{"compound": "orthorhombic copper monotelluride", "system": "nanosheet, layer number N = 1", "method": "DFT-LDA", "electron work function [eV]": 4.69}